Calculated properties

crystal; space group; theory; shear modulus [GPa]; Young's modulus [GPa]; Poisson ratio; density [g/cm³]; hydrostatic bulk modulus [GPa]; universal anisotropy index
AgBSe2; Cc; DFT (r2SCAN); 11.4; 29.8; 0.31; 4.93; 14.1; 12